Crystal  Space group  Theory  Result
tetragonal Mg4CuZn  I422  r²SCAN  electric field gradient (EFG) Vzz at magnesium nuclei 1.11 ×10²¹ V/m²; ηQ(Mg) 0.88; absolute value of the nuclear quadrupole coupling constant of magnesium 5.32 MHz; highest-frequency Mg NQR line 1.44 MHz; electric field gradient (EFG) Vzz at copper nuclei -2.06 ×10²¹ V/m²; ηQ(Cu) 0.00
monoclinic RbSi3BO8  C2  r²SCAN  electric field gradient (EFG) Vzz at rubidium nuclei 3.85 ×10²¹ V/m²; ηQ(Rb) 0.91; absolute value of the nuclear quadrupole coupling constant of rubidium 12.4 MHz; highest-frequency Rb NQR line 7.01 MHz; electric field gradient (EFG) Vzz at boron nuclei 0.11 ×10²¹ V/m²; ηQ(B) 0.85